DFT results

When NiSrBaSbO6 [F-43m, no. 216] (on the lattice of BaSrNiBiO6) is calculated with PBE (remark: doubtful), the near-Fermi-level density of states (DOS, window half-width ≈ 0.2 eV) is 0.199 states/eV per atom.